We ran HISS on the (100) facet of Fe₄Co₃Pd [#139] (5.8 Å thick film) and found that its work function is 4.55 eV.

We ran HISS on the (010) facet of Pd₅Se [#12] (4.3 Å thick film) and found that its work function is 5.10 eV.

When a (110)-oriented slab of Ru₂Rh₂NiAl₅ (roughly 8 Å in thickness, outermost Ru sites occupied by Ir) is calculated with PBEsol, the work function is 4.96 eV.

When the (101) facet of LaRhAsF [#129] (10.9 Å thick film) is calculated with AM05, the work function is 3.53 eV.

We ran LDA on a (110)-oriented slab of TiTaWAl (roughly 12 Å in thickness, outermost Al sites occupied by Ag) and found that its work function is 4.88 eV.

We ran rev-vdW-DF2 on the (100) surface of SrGaBi [Pnma] (12.5 Å film) and found that its work function is 3.98 eV.

When a (001) film of Rb (about 11 Å thick, with In for the outermost Rb) is calculated with MS-B86bl, the work function is 1.92 eV.

When the (100) facet of ZrPt₇Si₂ [#139] (6.0 Å thick film) is calculated with optB88-vdW, the work function is 5.28 eV.

When the (100) facet of SnZn₂Sb₂ [#108] (12.5 Å thick film) is calculated with BLYP, the work function is 4.46 eV.

When the (010) facet of Sc₂HfPd₃Ge₃ [#38] (17.4 Å thick film) is calculated with rev-vdW-DF2, the work function is 3.69 eV.

We ran PBEsol on the (110) facet of ScAuAg [#123] (7.4 Å thick film) and found that its work function is 4.18 eV.

We ran HSE06 on the (110) facet of B2 LiTl (21.7 Å thick film) and found that its work function is 3.52 eV.

When a Cl-on-S substitution in a sheet of HfS₂ (1/24 substitution) is calculated with r²SCAN (remark: doubtful), the work function is 4.90 eV.

When a (001)-oriented slab of Mg₄PdBi (≈10-Å-thick layer with the outermost Mg substituted by Cd, indices in the ordered crystal's lattice basis) is calculated with PBEsol, the work function is 3.92 eV.

When the (100) facet of AgSn₄Se₅ [#87] (9.2 Å thick film) is calculated with HSE06, the work function is 4.72 eV.

When the (10-10) facet of YCu₃Ga₂ [#194] (3.5 Å thick film) is calculated with r²SCAN, the work function is 4.06 eV.

We ran BEEF-vdW on the (001) facet of TiPt₂Zn₂ [#12] (8.8 Å thick film) and found that its work function is 4.79 eV.

When the (001) facet of CoPt [#129] (7.2 Å thick film) is calculated with HSE06 (remark: doubtful), the work function is 5.28 eV.

We ran r²SCAN on the (010) facet of Hf₃NbCN₂ [#44] (11.3 Å thick film) and found that its work function is 3.13 eV.

When the (110) facet of YHfIr₂ [#123] (6.8 Å thick film) is calculated with LDA, the work function is 4.18 eV.

We ran LDA on the (010) facet of Sn₅BiSe₆ [#12] (18.6 Å thick film) and found that its work function is 4.14 eV.

When a (11-20)-oriented slab of TaWC₂ (roughly 7 Å in thickness, outermost Ta sites occupied by Nb) is calculated with HSE06, the work function is 4.12 eV.

We ran HSE06 on the (101) facet of YGa₆ [#125] (9.2 Å thick film) and found that its work function is 4.30 eV.

When a (111)-oriented slab of Pd₆Zn₂B (~9 Å thick, indexed on the ordered crystal's axes) is calculated with PBEsol, the work function is 4.89 eV.

We ran MGGAC on a (10-10)-oriented slab of Mo₂Zn (film thickness ~12 Å, {211}-oriented with respect to the parent cubic axes, Al in place of the outermost Mo) and found that its work function is 4.74 eV.

We ran PBEsol on a (0001) film of VSn2 (about 7 Å thick, with Pb for the outermost Sn) and found that its work function is 4.08 eV.

When the (11-20) facet of ordered TiW₀.₅Mo₀.₅C₂ [#160] (6.1 Å thick film) is calculated with r²SCAN+rVV10+SOC, the work function is 4.17 eV.

When the (010) surface of V4Pd [Fmmm] (8.5 Å film) is calculated with vdW-DF, the work function is 4.39 eV.

We ran PBEsol on the (10-10) facet of Mg₃La₃PdIn₂ [#189] (6.6 Å thick film) and found that its work function is 2.94 eV.

We ran HSE06 on the (10-11) surface of Au2AgZn4 [R-3m] (11.1 Å film) and found that its work function is 3.98 eV.

We ran PBEsol on the (110) facet of Ti₂TaFe [#123] (6.3 Å thick film) and found that its work function is 4.36 eV.

We ran r²SCAN on the (100) facet of YTiNbIr₂ [#119] (6.5 Å thick film) and found that its work function is 4.10 eV.